Calculated properties

Compound & Symmetry & System & Functional & Remark & Result \\
\hline
PdBa$_2$O$_3$(100) slab & Immm & t$_{film}$ = 5.8 Å & DFT (PBE) & - & average DOS within approximately ±0.2 eV of the Fermi level 0.522 states/eV per atom \\
MnCoPdNi & Pmm2 & - & SevenNet-0 (machine-learned potential) & - & softest optical mode frequency at q = 0 (negative if unstable) 64.03 cm^-1 \\
CdO & Fm-3m & - & DFT (PBEsol) & - & average DOS within approximately ±0.4 eV of the Fermi level 0.047 states/eV per atom \\
rocksalt germanium carbide(001) slab & Fm$\bar{3}$m & t$_{film}$ = 15.2 Å & PET-OMat-S (machine-learned potential) & - & γ$_{surf}$ 0.71 J m⁻² \\
GaAl$_3$In$_4$Se$_4$Te$_4$ & - & atomically thin sheet & WC & doubtful & E$_{vac}$ − E$_{CBM}$ 4.60 eV \\
magnesium sulfide & P6$_3$mc & neutral magnesium vacancy defect (site 2 of 4), supercell of 48 atoms, under magnesium-rich conditions & LAK & doubtful: it includes the strain energy of another functional's geometry & formation energy E$_f$ 6.78 eV \\
PtBaSi & - & (001)-oriented film, thickness: approx. 10 Å, indexing: ordered cell, substitution: Ge for outermost Pt & DFT (PBEsol) & - & workfunction 3.17 eV \\
SnTaSe$_4$ & P2/m & - & rev-vdW-DF2 & - & mean layer spacing 5.999 angstrom \\
Al$_2$Ta$_3$TiC$_2$ & P3m1 & neutral titanium vacancy defect, 32-site supercell, all Δμ = 0 relative to the elemental phases & SevenNet-0 (machine-learned potential) & - & formation energy E$_f$ 4.24 eV \\
SnSiO$_4$(010) slab & P2$_1$2$_1$2 & t$_{film}$ = 7.4 Å & r2SCAN+rVV10 & doubtful: it includes the strain energy of another functional's geometry & γ$_{surf}$ 1.45 J m⁻² \\
TiW$_2$HfO$_8$ & Pmmm & - & MS2 & - & theoretical VBM–CBM gap 0.00 eV \\
Si$_2$GeN$_4$ & P2$_1$/m & nitrogen-site carbon (site 2 of 4), site fraction 1/16 & r2SCAN meta-GGA & - & total spin moment m$_s$ of the cell 1 μ_B; maximum local spin moment 0.399 μ_B \\
VNb$_5$N$_3$(010) slab & Cm & t$_{film}$ = 4.6 Å & PET-OMat-S (machine-learned potential) & - & γ$_{surf}$ 2.36 J m⁻² \\
BaCuO3 & P63/mmc & - & DFT-LDA & - & net magnetization 0.00 Bohr magnetons per atom \\
CoRh & P$\bar{6}$m2 & - & DFT (PBE) & doubtful & average DOS within approximately ±0.2 eV of the Fermi level 1.026 states/eV per atom \\
ZrCuSiAs & P4/nmm & (100) surface, 5.5 Å film & DFT (PBE) & - & workfunction 4.54 eV \\